At the DFT-r2SCAN level, cubic DyTl$_{3}$ (#221) shows an occupation n_5d per Dy atom of 2.2, a mean energy of the filled dysprosium 5d states measured from the Fermi level of -2.16 eV, an occupation n_6s per Tl atom of 1.4, a mean energy of the filled thallium 6s states measured from the Fermi level of -6.30 eV, an occupation n_6p per Tl atom of 1.8 and a mean energy of the filled thallium 6p states measured from the Fermi level of -2.92 eV.